DFT results

| Compound | Space group | System | Method | CBM effective mass [m_0] |
|---|---|---|---|---|
| B3 AlP | - | - | DFT (PBE) | 0.33 |
| ordered In0.5AlGa0.5O3 | #146 | +3% biaxial strain in the (0001) plane | r2SCAN meta-GGA | 0.31 |